| Formula | Symmetry | System | Functional | Result |
|---|---|---|---|---|
| Ti2Si2O7 | C2/m | +2.25% uniaxial strain along [010] | DFT (PBEsol) | longest Ti bond length in the first coordination shell 2.096 angstrom; mean strain normal to the load axis -0.846 % |
| Ti5C2N3 | Immm | - | r2SCAN meta-GGA | longest Ti bond length in the first coordination shell 2.166 angstrom |
| TiSe5 | Cmcm, orthorhombic | - | r²SCAN+D3(BJ) | longest Ti bond length in the first coordination shell 2.651 angstrom |
| Ti3Se4 | C2/m | +1.5% uniaxial strain along [001] | DFT (PBEsol) | longest Ti bond length in the first coordination shell 2.744 angstrom; mean strain normal to the load axis -0.527 % |
| Ti2N2S | Cmc21 | -2% uniaxial strain along [001] | r2SCAN meta-GGA | longest Ti bond length in the first coordination shell 1.908 angstrom; mean strain normal to the load axis 0.491 % |
| Ti5Co6Cu | Immm, orthorhombic | -1.5% uniaxial strain along [001] | r2SCAN meta-GGA | longest Ti bond length in the first coordination shell 3.109 angstrom; mean strain normal to the load axis 0.589 % |
| Zr2TiRh3 | Immm, orthorhombic | +3% uniaxial strain along [001] | r2SCAN meta-GGA | longest Ti bond length in the first coordination shell 2.665 angstrom; mean strain normal to the load axis -0.900 % |
| Ti8SiGeC4S2 | Imm2, orthorhombic | at 16 GPa | r2SCAN meta-GGA | longest Ti bond length in the first coordination shell 2.106 angstrom; relative volume change -7.426 % |
| TiCu2 | Cmcm, orthorhombic | - | r2SCAN meta-GGA | longest Ti bond length in the first coordination shell 2.913 angstrom |
| TiVPtS6 | Cm, monoclinic | -3% biaxial strain in the (010) plane | r²SCAN+D3(BJ) | longest Ti bond length in the first coordination shell 2.476 angstrom; strain perpendicular to the (010) plane 1.016 % |
| TiNb6In | Amm2, orthorhombic | - | r2SCAN meta-GGA | longest Ti bond length in the first coordination shell 3.462 angstrom |
| CrTi2HfN4 | Cmmm | -1% uniaxial strain along [010] | DFT (PBEsol) | longest Ti bond length in the first coordination shell 2.128 angstrom; mean strain normal to the load axis 0.171 % |